We ran vdW-DF2 on benzaldehyde adsorbed on TiN(111), with a full layer of O in the places of the next N, and H on one O in three (coverage 1.08 per nm², intact) (remark: an idealized termination; a bond of the surface opens) and found that its shortest bond length between an O atom of the adsorbate and an Ti atom of the surface is 1.90 Å.